With TASK, we obtain for an O vacancy near the interface of SiO₂ deposited on the polar faces of GaN (3.6 Å deep in a-SiO₂ on Ga-face GaN (0001), interface 1, 2 Si neighbours) (remark: one site in one model; shallow levels aren't counted; a nearby site is lower; a lower state of another sort isn't counted) a thermodynamically stable charge state for EF at the GaN valence band maximum of 2 e and a thermodynamically stable charge state at EF = E_CBM in GaN of 0.00 e.
With HISS, we obtain for an O vacancy with added H near the interface of Al2O3 on GaN(0001) (interface 1, GaN (0001) (Ga face)/amorphous Al₂O₃, d = 0.8 Å into the Al₂O₃) (remark: one site in one model; shallow levels aren't counted; the passivant doesn't stay bonded at the defect; includes a wider rearrangement of the stack; its depth differs with its charge) a thermodynamically stable charge state for EF at the GaN valence band maximum of 3 e and a thermodynamically stable charge state at EF = E_CBM in GaN of 1 e.
Calculations on a Ga dangling bond (backed by three N) near the interface of Si3N4 on the polar faces of GaN (0.6 Å into the GaN from interface 1, the Ga face, (0001), of GaN against Si3N4) with r2SCAN (remark: one site in one model; shallow levels aren't counted; the defect moves or rebonds away from this site) yield a thermodynamically stable charge state for EF at the GaN valence band maximum of 1 e and a thermodynamically stable charge state at EF = E_CBM in GaN of -1 e.
With TASK, we obtain for an N dangling bond (backed by three Ga) with S in place of the N near the interface of Al2SiO5 on GaN(0001) (1.2 Å into the GaN from interface 2, the N face, (000-1), of GaN against Al2SiO5) (remark: one site in one model; shallow levels aren't counted) a thermodynamically stable charge state for EF at the GaN valence band maximum of 1 e and a thermodynamically stable charge state at EF = E_CBM in GaN of 0.00 e.
Calculations on interstitial H near the interface of pseudomorphic Al0.25Ga0.75N on GaN(0001) (0.1 Å into the Al0.25Ga0.75N from interface 2, the N face, (000-1), of GaN against Al0.25Ga0.75N, bonded to 1 Ga + 1 N at charge +1, bonded to 1 Al + 2 Ga at charge -1) with r2SCAN (remark: one site in one model; shallow levels aren't counted) yield a thermodynamically stable charge state for EF at the GaN valence band maximum of 1 e and a thermodynamically stable charge state at EF = E_CBM in GaN of -1 e.